Simulation summary

Task: estimate the PBEsol result for cubic GaO$_6$PSr$_2$ [Fm-3m].
Answer: V/N 10.3 Å3/atom

Task: estimate the PET-OMat-S (machine-learned potential) result for tetragonal Ag$_2$CdI$_4$ [P-42m].
Answer: V/N 40.1 Å3/atom

Task: estimate the GAM result for hexagonal MoRu$_6$W [P-6m2].
Answer: V/N 14.2 Å3/atom

Task: estimate the LAK result for Mg3ZnO4 [P-6m2] (+0.75% biaxial strain in the (0001) plane).
Answer: V/N 11.3 Å3/atom

Task: estimate the PBEsol result for MgCdZn2Te4 [R3m].
Answer: V/N 30.7 Å3/atom

Task: estimate the r2SCAN+rVV10 result for tetragonal RuY$_3$Zn$_2$ [P4/mmm].
Answer: V/N 21.4 Å3/atom

Q: What does PBEsol give for cubic AgCaMgY [F-43m] ([110] axis strained uniaxially by +1.2%)?
A: The V/N is 25.4 Å3/atom.

Q: What does HSE06 give for hexagonal CSi$_3$ [P-6m2]?
A: The V/N is 14.7 Å3/atom.

Q: What does optB88-vdW give for Mg2YCo2 [I4/mmm]?
A: The V/N is 17.8 Å3/atom.

Q: What does HSE06 give for Ti2V3C4 [C2/m] (at 8 GPa)?
A: The V/N is 9.7 Å3/atom.

Q: What does HSEsol give for tetragonal Co$_2$In$_3$Mn [P4/mmm] (remark: doubtful)?
A: The V/N is 17.0 Å3/atom.

Task: estimate the SOGGA11 result for cubic CaIn$_2$Mg [Fm-3m].
Answer: V/N 27.6 Å3/atom